Simulation summary

Pt2SeTe3 in Pm | PW91 | density of states within about 0.2 eV of the Fermi energy: 0.403 states/eV per atom
Co-Pd compound Co6Pd in C2/m, (100)-plane biaxial strain: -1% | PBE | density of states within about 0.2 eV of the Fermi energy: 1.032 states/eV per atom | spin polarisation of the electronic states near the Fermi level: -72.17 % | largest single-site spin moment (m_max): 1.760 Bohr magnetons
NiHgF3 (nickel mercury fluoride) in Pm-3m | WC | density of states within about 0.2 eV of the Fermi energy: 0.479 states/eV per atom | spin polarisation of the electronic states near the Fermi level: -4.54 % | largest single-site spin moment (m_max): 1.712 Bohr magnetons
rock-salt lanthanum monoarsenide | LDA (remark: doubtful) | density of states within about 0.2 eV of the Fermi energy: 0.096 states/eV per atom
W-Mo compound WMo3 in P2/m, (001)-plane biaxial strain: +1.5% | PBE | density of states within about 0.2 eV of the Fermi energy: 0.594 states/eV per atom
ZrTiN2 (zirconium titanium nitride) in P4/mmm | PBE | density of states within about 0.2 eV of the Fermi energy: 0.435 states/eV per atom | average band velocity magnitude at EF: 6.998 10⁵ m/s | energy relative to the C2/m phase: 23.47 meV per atom
WGeSi in I4mm | SCAN | density of states within about 0.2 eV of the Fermi energy: 0.103 states/eV per atom
TiCo in Pm-3m | PBEsol | density of states within about 0.2 eV of the Fermi energy: 1.115 states/eV per atom | average band velocity magnitude at EF: 3.164 10⁵ m/s | spin polarisation of the electronic states near the Fermi level: 13.56 % | largest single-site spin moment (m_max): 0.750 Bohr magnetons
PtPdSi (platinum palladium silicide) in F-43m | PBEsol | density of states within about 0.2 eV of the Fermi energy: 0.551 states/eV per atom | average band velocity magnitude at EF: 7.704 10⁵ m/s
Sn3C2 (tin carbide) in Imm2 | r2SCAN+rVV10 | density of states within about 0.2 eV of the Fermi energy: 0.399 states/eV per atom
TiTaSi2 (titanium tantalum silicide) in P-6m2, (010)-plane biaxial strain: -3.6% | r2SCAN | density of states within about 0.2 eV of the Fermi energy: 0.514 states/eV per atom | average band velocity magnitude at EF: 5.556 10⁵ m/s
Pd-Au-Sn compound PdAu2Sn in Fm-3m | LDA | density of states within about 0.2 eV of the Fermi energy: 0.498 states/eV per atom | average band velocity magnitude at EF: 7.034 10⁵ m/s